Calculated properties

Crystal  Space group  System  Method  Isotropic ¹⁴N hyperfine coupling a [MHz]  Axial ¹⁴N hyperfine coupling b (A∥ = a + 2b) [MHz]  Quadrupole coupling eQVzz/h of ¹⁴N [MHz]  Net spin on the atom (in its Voronoi cell) [electrons]
wurtzite AlN  P63mc  Ag on Al's site, charge +1, spin 3/2, about C3v symmetry, nucleus: N with 4 Al at 1.88 to 1.89 Å, 4.78 Å from the atom with the most spin, mean of 3 alike  PBEsol on HSE06 geometries  0.58  0.60  -0.08  0.033